Cu2CdO4 (space group Fd-3m)
functional: r²SCAN
DOS within ~0.4 eV of E_F: 0.960 states/eV per atom

Ag2AuGaF6 (space group C2/m), neutral O_i, 30-atom cell, from the pure elements
functional: GGA-PBEsol
defect formation enthalpy ΔH_f: 1.56 eV

BaAu3Si (11-20) (space group R3m), 13.5 Å film
functional: HSE03
calculated band gap: 0.00 eV

Ti2FeIr (space group Fm-3m), (110) surface, 6.4 Å film
functional: r²SCAN+SOC
remark: doubtful
workfunction: 4.44 eV

TiAgAl2 (100) (space group I-4m2), 9.7 Å film
functional: r²SCAN
mean nearest-neighbor separation: 2.741 Å
film thickness measured between the outermost atomic centers: 7.831 Å
closest atom–atom distance: 2.715 Å

ZrPtGa2 (001) (space group Pnma), 9.8 Å film
functional: r²SCAN+SOC
DOS within ~0.2 eV of E_F: 0.530 states/eV per atom

Hf3P (space group Cmcm)
functional: r²SCAN
DOS within ~0.4 eV of E_F: 0.575 states/eV per atom

TiIrSi (space group Pnma), Hf_Ti, 25% Hf
functional: rSCAN
DOS within ~0.4 eV of E_F: 0.567 states/eV per atom